{"compound": "Ca(SH)I", "space_group": "P63mc", "method": "an optimally tuned hybrid (PBE-based)", "tuned fraction of short-range exact exchange [%]": 52.3, "Wannier spread Ω of the orbital used for tuning [Å²]": 2.72}
{"compound": "YMo2SbO9", "space_group": "C2/c", "method": "an optimally tuned hybrid (PBE-based)", "tuned fraction of short-range exact exchange [%]": 24.2, "Wannier spread Ω of the orbital used for tuning [Å²]": 0.99}
{"compound": "CuIn3Se5", "space_group": "P1", "method": "an optimally tuned hybrid (PBE-based)", "tuned fraction of short-range exact exchange [%]": 29.6, "Wannier spread Ω of the orbital used for tuning [Å²]": 2.64}
{"compound": "cuprite (Cu2O)", "method": "an optimally tuned hybrid (PBE-based)", "tuned fraction of short-range exact exchange [%]": 26.7, "Wannier spread Ω of the orbital used for tuning [Å²]": 0.80}
{"compound": "gamma-TeO2", "method": "an optimally tuned hybrid (PBE-based)", "tuned fraction of short-range exact exchange [%]": 24.0, "Wannier spread Ω of the orbital used for tuning [Å²]": 0.95}
{"compound": "Ca5Ga2As6", "space_group": "Pbam", "method": "an optimally tuned hybrid (PBE-based)", "tuned fraction of short-range exact exchange [%]": 29.2, "Wannier spread Ω of the orbital used for tuning [Å²]": 3.82}
{"compound": "InGeTe3", "space_group": "P-31m", "method": "an optimally tuned hybrid (PBE-based)", "tuned fraction of short-range exact exchange [%]": 22.3, "Wannier spread Ω of the orbital used for tuning [Å²]": 7.00}
{"compound": "ZnBe2Se3", "space_group": "Cc", "method": "an optimally tuned hybrid (PBE-based)", "tuned fraction of short-range exact exchange [%]": 37.2, "Wannier spread Ω of the orbital used for tuning [Å²]": 2.51}
{"compound": "LaCuTeS", "space_group": "P21/c", "method": "an optimally tuned hybrid (PBE-based)", "tuned fraction of short-range exact exchange [%]": 27.8, "Wannier spread Ω of the orbital used for tuning [Å²]": 3.55}
{"compound": "AgAlTe2", "space_group": "I-42d", "method": "an optimally tuned hybrid (PBE-based)", "tuned fraction of short-range exact exchange [%]": 34.8, "Wannier spread Ω of the orbital used for tuning [Å²]": 3.21}
{"compound": "CsAlO2", "space_group": "Fd-3m", "method": "an optimally tuned hybrid (PBE-based)", "tuned fraction of short-range exact exchange [%]": 32.4, "Wannier spread Ω of the orbital used for tuning [Å²]": 2.12}
{"compound": "CuGe12Si16P3", "space_group": "P1", "method": "an optimally tuned hybrid (PBE-based)", "tuned fraction of short-range exact exchange [%]": 18.1, "Wannier spread Ω of the orbital used for tuning [Å²]": 3.39}
{"compound": "scheelite-type NaYMo2O8", "space_group": "I-4", "method": "an optimally tuned hybrid (PBE-based)", "tuned fraction of short-range exact exchange [%]": 21.6, "Wannier spread Ω of the orbital used for tuning [Å²]": 1.14}
{"compound": "ordered BeTe0.75Se0.25", "space_group": "P-4m2", "method": "an optimally tuned hybrid (PBE-based)", "tuned fraction of short-range exact exchange [%]": 37.4, "Wannier spread Ω of the orbital used for tuning [Å²]": 2.88}
{"compound": "Ca6ZrO8", "space_group": "Fm-3m", "method": "an optimally tuned hybrid (PBE-based)", "tuned fraction of short-range exact exchange [%]": 29.9, "Wannier spread Ω of the orbital used for tuning [Å²]": 1.13}
{"compound": "zinc-blende MgSe", "space_group": "F-43m", "method": "an optimally tuned hybrid (PBE-based)", "tuned fraction of short-range exact exchange [%]": 43.5, "Wannier spread Ω of the orbital used for tuning [Å²]": 2.16}
{"compound": "CdSiP2 chalcopyrite", "method": "an optimally tuned hybrid (PBE-based)", "tuned fraction of short-range exact exchange [%]": 22.7, "Wannier spread Ω of the orbital used for tuning [Å²]": 3.12}
{"compound": "chalcopyrite CdGeP2", "space_group": "I-42d", "method": "an optimally tuned hybrid (PBE-based)", "tuned fraction of short-range exact exchange [%]": 19.5, "Wannier spread Ω of the orbital used for tuning [Å²]": 3.75}
{"compound": "BaMg2P2", "space_group": "P-3m1", "method": "an optimally tuned hybrid (PBE-based)", "tuned fraction of short-range exact exchange [%]": 25.9, "Wannier spread Ω of the orbital used for tuning [Å²]": 3.30}
{"compound": "wurtzite-derived Mg2SbN3", "method": "an optimally tuned hybrid (PBE-based)", "tuned fraction of short-range exact exchange [%]": 23.9, "Wannier spread Ω of the orbital used for tuning [Å²]": 1.49}
{"compound": "Sc2(TeO3)3", "space_group": "P21/c", "method": "an optimally tuned hybrid (PBE-based)", "tuned fraction of short-range exact exchange [%]": 26.8, "Wannier spread Ω of the orbital used for tuning [Å²]": 1.00}
{"compound": "monazite-type SrSeO4", "method": "an optimally tuned hybrid (PBE-based)", "tuned fraction of short-range exact exchange [%]": 31.3, "Wannier spread Ω of the orbital used for tuning [Å²]": 1.71}
{"compound": "ZnTe", "space_group": "F-43m", "method": "an optimally tuned hybrid (PBE-based)", "tuned fraction of short-range exact exchange [%]": 31.1, "Wannier spread Ω of the orbital used for tuning [Å²]": 3.74}
{"compound": "Ti2SnO6", "space_group": "P-31m", "method": "an optimally tuned hybrid (PBE-based)", "tuned fraction of short-range exact exchange [%]": 21.1, "Wannier spread Ω of the orbital used for tuning [Å²]": 1.06}
{"compound": "ordered Mg0.5Cd0.5SnAs2", "space_group": "I-4", "method": "an optimally tuned hybrid (PBE-based)", "tuned fraction of short-range exact exchange [%]": 25.3, "Wannier spread Ω of the orbital used for tuning [Å²]": 3.56}
{"compound": "baddeleyite (ZrO2)", "method": "an optimally tuned hybrid (PBE-based)", "tuned fraction of short-range exact exchange [%]": 24.5, "Wannier spread Ω of the orbital used for tuning [Å²]": 1.11}
{"compound": "Cu2ZrSe2S", "space_group": "C2/m", "method": "an optimally tuned hybrid (PBE-based)", "tuned fraction of short-range exact exchange [%]": 29.9, "Wannier spread Ω of the orbital used for tuning [Å²]": 2.58}
{"compound": "ZnBeSe2", "space_group": "I-42d", "method": "an optimally tuned hybrid (PBE-based)", "tuned fraction of short-range exact exchange [%]": 35.5, "Wannier spread Ω of the orbital used for tuning [Å²]": 2.85}
{"compound": "TiGeO4", "space_group": "Cmmm", "method": "an optimally tuned hybrid (PBE-based)", "tuned fraction of short-range exact exchange [%]": 24.7, "Wannier spread Ω of the orbital used for tuning [Å²]": 0.91}
{"compound": "Y2GaN3", "space_group": "C2/c", "method": "an optimally tuned hybrid (PBE-based)", "tuned fraction of short-range exact exchange [%]": 16.3, "Wannier spread Ω of the orbital used for tuning [Å²]": 2.29}
{"compound": "Ba2ZrS4", "space_group": "I4/mmm", "method": "an optimally tuned hybrid (PBE-based)", "tuned fraction of short-range exact exchange [%]": 29.3, "Wannier spread Ω of the orbital used for tuning [Å²]": 2.70}
{"compound": "Ga2Al4O9", "space_group": "C2/m", "method": "an optimally tuned hybrid (PBE-based)", "tuned fraction of short-range exact exchange [%]": 32.5, "Wannier spread Ω of the orbital used for tuning [Å²]": 0.90}